First-principles data

orthorhombic Ba2MgInZn2Ga4 (space group C222) (-1.5% isotropic strain within the (001) plane) was studied in r2SCAN+rVV10+SOC (remark: doubtful), where its mean density of states in a window of roughly ±0.2 eV centred on E_F equals 0.398 states/eV per atom.